Computed values

1. Ba₂AuGa₇ in P4mm: r2SCAN (remark: metallic, and in good metals electrons carry most of the heat) K/μ 1.84, v_l 3.75 km s⁻¹, shear sound velocity 2.11 km s⁻¹, Debye-averaged speed of sound 2.34 km s⁻¹, Θ_D 247 K, lower limit of lattice thermal conductivity 0.56 W/m-K
2. Ba₂ZnGe₂ in C2/m: r2SCAN main component V_zz of the EFG tensor at Zn -2.70 ×10²¹ V/m², EFG asymmetry parameter η at the Zn site 0.28, magnitude of C_Q(Zn) 7.96 MHz, highest Zn NQR frequency 2.35 MHz
3. V2CrPt9 in P4/mmm: r2SCAN N(E_F) 0.89 per eV per atom
4. Mg₂Pt₅CuB₂ in P4/mbm: r2SCAN average Bader charge of Mg 1.67 e, average Bader charge of Pt -0.79 e, average Bader charge of Cu 0.25 e, average Bader charge of B 0.18 e
5. RbKTl2I4 in P2/m: HSE06 theoretical direct band gap 3.76 eV, theoretical band gap including spin-orbit coupling 3.38 eV, theoretical minimum direct band gap with spin-orbit coupling 3.38 eV
6. C₄H₁₀Cl₂N₂NiO₂ in P2₁/c: r2SCAN+rVV10 m_e*[010] 34 m_0, out-of-plane (⊥ ab) electron effective mass m* 36 m_0
7. MoPd₄Pt₄ in I4/mmm: r2SCAN Drude plasma frequency 4.71 eV, rms electron group velocity at E_F 4.11 ×10⁵ m/s, ρ_0λ product 10.1 ×10⁻¹⁶ Ω m², lowest plasma frequency ω_p 4.48 eV, largest principal plasma frequency 5.15 eV, ρ_0λ along the best axis 8.22 ×10⁻¹⁶ Ω m²
8. Sr3(BH4)3(BO3) in Cmc21: r2SCAN shifted to the HSE06 gap direct absorption onset at α = 1 μm⁻¹ 7.01 eV, theoretical blueshift of the absorption onset from the bandgap 0.96 eV, direct absorption onset at α = 10 μm⁻¹ 7.72 eV, direct optical absorption coefficient α at λ = 589 nm 0.00 per μm, ideal solar cell efficiency η (thickness L = 0.5 μm, direct absorption) 0.0 %